First-principles data

## Ce2Cs2PbSe6 (space group C2/m, #12)
r²SCAN+rVV10 results
average Bader charge of Cs: 0.80 e
average Bader charge of Pb: 0.95 e
average Bader charge of Ce: 1.85 e
average Bader charge of Se: -1.04 e

## ZrTi$_2$AgC (space group P4/mmm, no. 123)
r2SCAN meta-GGA results
average Bader charge of Zr: 1.60 e
average Bader charge of Ti: 1.35 e
average Bader charge of Ag: -1.93 e
average Bader charge of C: -2.38 e